Simulation summary

With r2SCAN, we obtain for the Ni interstitial (Ni_i) in GaN (defect charge +2, spin magnetic moment 2 μB) a Ni–N interatomic distance (3 closest N neighbours) of 2.08 Å, a force constant k of the Ni–N stretch (3 nearest N atoms) of 4.7 eV/Å², a Ni–Ga interatomic distance (3 closest Ga neighbours) of 2.28 Å, a force constant k of the Ni–Ga stretch (3 nearest Ga atoms) of 9.3 eV/Å², an interatomic distance r between Ni and its 4th–6th closest N atoms of 2.36 Å and a k_stretch(Ni–N) for the 4th–6th nearest N of -0.1 eV/Å².